Computed values

(111) face of bare aluminum, ordered monolayer of the thiol C10H5F17S (R-SH → RS* + ½ H2, R = 1H,1H,2H,2H-perfluorodecyl), 2.42 molecules per nm², 1 per cell by BEEF-vdW on rev-vdW-DF2 geometries (remark: not checked against measurements) => surface work function prior to functionalisation 4.27 eV
(111) face of bare iridium, ordered monolayer of the phosphonic acid C11H26NO3P (R-PO(OH)2 → RPO3H* + ½ H2, R = 11-aminoundecyl), 4.49 molecules per nm², 2 per cell by r2SCAN+rVV10 on rev-vdW-DF2 geometries (remark: not checked against measurements) => surface work function prior to functionalisation 5.64 eV